Computed values

Calculations on the reaction O-WCl4* + H2O → O-WCl3(OH)* + HCl (co-reactant's ligand exchange; following O-H* + WCl5 → O-WCl4* + HCl; the grafted W is bonded to one O of the surface) on hydroxylated α-Al2O3(0001) surface (15.3 bridging OH nm⁻²) (periodic surface cell, 1.37 nm²) with r2SCAN+rVV10 yield a W-O bond length of the newly formed bond in the product of 1.91 angstrom.